Simulation summary

compound	symmetry	system	method	remark	result
47°-misoriented asymmetric (-3 7 -6)/(-3 1 -6) grain boundary in C11b-phase MoSi2	-	-	LAK + Landauer transport	the same calculation in r2SCAN missed its lab check on pure metals' clean boundaries; a lower structure may exist; sensitive to the cell, as the crystal has few channels	RA 38.8 fΩ m²; mean electron reflectivity seen from the (-3 7 -6) grain 81.0 %; mean electron reflectivity seen from the (-3 1 -6) grain 82.4 %; G/A (Landauer) 0.02104 ×10¹⁵ S/m²
Al	Fm-3m	freestanding [111]-oriented nanowire, 0.95 nm in diameter,, periodic cell of 31 atoms, current parallel to the wire, at 300 K	PBEsol on rescaled r2SCAN geometries	not checked against measurements	ballistic conductance for a Fermi level shift of -0.2 eV 6.94 G₀; ballistic conductance for a Fermi level shift of -0.1 eV 7.09 G₀; ballistic conductance for a Fermi level shift of +0.1 eV 10.5 G₀; ballistic conductance for a Fermi level shift of +0.2 eV 8.40 G₀
WI2(ads) → WI(ads) + I(ads) on the W(110) surface	-	-	harmonic transition-state theory on rev-vdW-DF2	this method missed its lab check on barriers; a pose with a barely broken bond is lower; a lower minimum than the products' lies just after the saddle; the path may not begin at the reactant's pose	log10 of the site-normalized backward rate constant in s⁻¹ at unit coverages, 300 °C 10.8
amorphous indium gallium zinc oxide with an atomic ratio of In:Ga:Zn = 1:3:6	-	O atom (bonded to 4 Zn; 2.99 Å from the defect) at interstitial H (charge -1; as H on metal; nearest metals Zn at 1.7 Å, Zn at 1.7 Å, Ga at 2.6 Å, Zn at 2.7 Å and Ga at 3.0 Å)	r2SCAN	such values missed their lab check; a learned potential made the glass; usually not the lowest form at this charge; the sign means little, as η is near 1	oxygen-17 quadrupolar coupling C_Q 2.50 MHz; ηQ 0.93
dimerized Si(100) (2×1) fully covered by OH/H pairs, one per dimer, with the OH groups in line along one side of the row	-	O atom (in C3H6O2; bonded to H and C) of reacted EtCOOH (inserted into a surface Si-Si bond), surface coverage 0.85 nm⁻²	PBEsol ΔSCF on r2SCAN+rVV10 geometries	other products may be lower	O 1s XPS binding energy referred to the vacuum level of the surface before adsorption and calibrated to a single measured peak 537.17 eV
one Ru atom on free-standing monolayer 1H-MoTe2 with one Te vacancy in the upper face	-	where it lands from above, in a periodic sheet of 62 atoms	HSE06+rVV10 on r2SCAN+rVV10 geometries	-	HOMO level, with the atom-side vacuum level as zero -5.27 eV; lowest unoccupied molecular orbital (LUMO) energy with respect to the vacuum on the atom's side of the sheet -4.27 eV
amorphous Si3N4 with NH2 and NH surface densities of 4.3 and 4.3 nm⁻²	-	etch step (*N)SiF3 + HCl(g) → *NH + SiClF3(g) (HCl breaking the last Si-N back bond; once the site has reacted with 2 HF), initial coordination shell of the reacting Si: 3 F at 1.58, 1.58 and 1.58 Å plus 1 N at 1.67 Å, scissile bond 1.67 Å, supercell area 1.16 nm²	rev-vdW-DF2//r2SCAN+rVV10	r2SCAN+rVV10 missed its lab check on barriers; its edge-sharing tetrahedra may be unusually reactive; one patch of a glass that a learned potential made; one site of one small amorphous model; the surface is metastable, as it has a lower form	activation energy from the adsorbed state 0.63 eV; TS energy relative to isolated reactants 0.36 eV; activation energy of the reverse reaction starting from the adsorbed products 0.28 eV; overall barrier height (greatest energy of any state above any preceding one, desorption steps included) 0.66 eV
La2BiN	P4/nmm	at the r2SCAN equilibrium geometry	PBEsol	without dispersion, so weakly bound layers or chains may lie too far apart; it has a gap, or nearly one, in some functional, so may be no metal	ballistic conductance per unit area across the (001) plane 0.0497 ×10¹⁵ S/m²; ballistic conductance per unit area across the (100) plane 0.0470 ×10¹⁵ S/m²; ballistic conductance per unit area across the (110) plane 0.0494 ×10¹⁵ S/m²; ballistic conductance per unit area across the (101) plane 0.0518 ×10¹⁵ S/m²; ballistic conductance per unit area across the (111) plane 0.0523 ×10¹⁵ S/m²
Re2Al	I4/mmm	interstitial Al	RPBE + transition-state theory with r2SCAN vibrations	the same calculation in r2SCAN missed its lab check on diffusion in compounds; a lower path may exist	log10 of the defect diffusivity in the basal plane in cm²/s at 300 °C -4.3
oxidative addition reaction Pt(CH3)2(CO) + HCl → PtH(CH3)2Cl(CO) in the gas phase	-	-	PBE0-D3(BJ)//ωB97X-D3(BJ)	the same calculation in ωB97M-V missed its lab check on transition metals' reaction enthalpies; a species has a lower, rearranged form	ΔH_rxn at 298 K -42.3 kJ/mol
cubic In2O3	-	Er atom occupying an In lattice site, In position of site symmetry C2, charge state 0, defect density 1E20/cm³	PBEsol (partly with r2SCAN force constants) + T-matrix and Boltzmann transport	the same calculation in r2SCAN missed its lab check	mean defect-induced phonon scattering rate at 0.5 THz 0.0058 ns⁻¹; mean defect-induced phonon scattering rate at 1 THz 0.11 ns⁻¹; mean defect-induced phonon scattering rate at 1.5 THz 0.72 ns⁻¹; mean defect-induced phonon scattering rate at 2 THz 3.5 ns⁻¹; mean defect-induced phonon scattering rate at 3 THz 22 ns⁻¹; mean defect-induced phonon scattering rate at 4 THz 22 ns⁻¹
amorphous indium gallium zinc oxide with an atomic ratio of In:Ga:Zn = 1:3:2	-	In atom (bonded to 5 O at 2.02 to 2.27 Å), melt-quench model no. 5, without defects	HSE06 on r2SCAN geometries	such values missed their lab check, which had only other elements; a learned potential made the glass	C_Q(¹¹⁵In) -340 MHz
HiPr-amd adsorbed on Co(0001)	-	HiPr-amd: N,N'-diisopropylacetamidine	optB88-vdW//rev-vdW-DF2	the same calculation in rev-vdW-DF2 missed its lab check	adsorbate binding energy (negative = attractive) -1.56 eV; E_form (ref. CH4(g), NH3(g), H2(g)) 5.07 eV
SiH3N(C(CH3)(NCH(CH3)2))(CH(CH3)2)(ad) on the (100) face of CoSi ending in a mixed Co–Si layer	-	-	rev-vdW-DF2	this method missed its lab check on binding energies; some starts fell apart, so it may be short-lived	harmonic-oscillator adsorption free energy at 10 Pa, 200 °C -0.94 eV; harmonic-oscillator adsorption free energy at 10 Pa, 300 °C -0.62 eV; harmonic-oscillator adsorption free energy at 10 Pa, 400 °C -0.29 eV
crystalline Fe(C5H5)2	-	crystalline molecular solid, P21/c symmetry, primitive-cell Z = 2	rev-vdW-DF2	this method missed its lab check on differences between like compounds; melting and decomposition are ignored; this method overstates metal-organics' vapor pressures, on average over tenfold; this functional's sublimation energies depend on the pseudopotentials	log10 of the vapor pressure in Pa at 0 °C 0.0; log10 of the vapor pressure in Pa at 25 °C 1.2; log10 of the vapor pressure in Pa at 50 °C 2.1; log10 of the vapor pressure in Pa at 100 °C 3.7; sublimation temperature T_sub at a vapour pressure of 1 mmHg 323 K
the gas-phase dissociation WF3(OH) → WF3 + OH	-	-	PBE0-D3(BJ)//ωB97X-D3(BJ)	not checked against measurements; a ground state's spin is unsure	bond strength (BDE, 0 K) 4.36 eV
α-cristobalite SiO2(101) with 4.9 single silanols per nm²	-	band of the Hf-O stretch of OH bonded to Hf (one mode per cell) at the reacting site before the step Hf-O-H* + SiH3(NiPr2) → Hf-O-SiH3* + HNiPr2 (earlier: HfCl4 binds at O-H and loses Cl as HCl, then H2O replaces the grafted group's Cl with OH, releasing HCl (three times)), 1.6 nm² cell	PBEsol	not checked against measurements; less sure, as it couples to atoms that were held	IR intensity per cell with the field normal to the surface 71 km/mol
CuAl2	I4/mcm	In diffusion by exchange with a vacancy, occupying the Al lattice site, associated with a missing Al atom	optB86b-vdW on r2SCAN geometries	not checked against measurements	solute–vacancy binding energy (positive = attractive) 0.34 eV
amorphous indium gallium zinc oxide with an atomic ratio of In:Ga:Zn = 3:1:2	-	Zn atom (bonded to 4 O; 2.95 Å from the defect) at an O vacancy holding two H (charge 0; as two H on metals; the missing O was bonded to 2 In and 1 Ga; nearest metals In at 1.8 Å, Ga at 2.1 Å, In at 2.4 Å, Ga at 3.1 Å and Zn at 3.4 Å)	LAK on r2SCAN geometries	such values missed their lab check; a learned potential made the glass; includes a lasting rearrangement of the glass	⁶⁷Zn quadrupolar coupling constant C_Q 27.5 MHz
clean Pt(111)	-	ordered monolayer of the thiol C8H18S (R-SH → RS* + ½ H2, R = octyl), packing density 5 molecules/nm², 1 per supercell	rev-vdW-DF2	this kind of calculation missed its lab check; such changes were mostly too negative	WF shift vs. uncoated substrate -2.37 eV
O vacancy filled by one H in amorphous InGaZnO4	-	mean across sites	DD-PBE0 + transition-state theory with r2SCAN prefactors	a learned potential made the glass; not checked against measurements; in r2SCAN it would probably ionise first at some sites	common logarithm of the jump frequency in s⁻¹ for the lowest-barrier H migration step among metal cations, charge state +1, at 100 °C -12.3; common logarithm of the jump frequency in s⁻¹ for the lowest-barrier H migration step among metal cations, charge state +1, at 250 °C -5.0; common logarithm of the jump frequency in s⁻¹ for the lowest-barrier H migration step among metal cations, charge state +1, at 400 °C -0.9
thermal Mo ALD on Mo(110) (MoO2(acac)2/purge/CH3CH(CH3)OH/purge)	-	doses: 10 Pa for 2 s then 100 Pa for 10 s, with 5 s purges, acac: acetylacetonate	a mean-field microkinetic model on RPBE//rev-vdW-DF2 (worse than guessing on published processes)	this model missed its lab check; the model has no sink for the precursor's carbon, so any that stays limits growth; no growth of Mo, with solid Mo2C favoured; that may be false, as this functional puts deposition too far uphill	net growth per cycle (GPC) of Mo at 300 °C 0.00 atoms/nm²; net growth per cycle (GPC) of Mo at 400 °C 0.00 atoms/nm²
Si dangling bond (backed by two N and one O) with added F near the interface of Si2N2O on Si(001)	-	3.4 Å into the a-Si2N2O from interface 2	HSE06	one site in one model; shallow levels aren't counted; a lower structure may be missing	stable charge q for EV ≤ EF ≤ EC of Si 0.00 e
monoclinic HfO2(-111) after fluorination to a coverage of 18.3 F/nm²	-	one impact of a neutral 25 eV F atom, normal incidence, impact parameters 1.14 Å to F (1.0 Å above the surface) and 1.30 Å to Hf (0.5 Å below), slab at 0 K, depth measured from the topmost host atom, positive inward	r2SCAN molecular dynamics	one trajectory, not a mean	depth z of the projectile 0.6 fs into the simulation -3.54 Å; depth z of the projectile 4.5 fs into the simulation -2.91 Å; depth z of the projectile 8.5 fs into the simulation -2.28 Å; depth z of the projectile 12.6 fs into the simulation -1.65 Å; depth z of the projectile 17 fs into the simulation -1.05 Å; depth z of the projectile 21.6 fs into the simulation -0.47 Å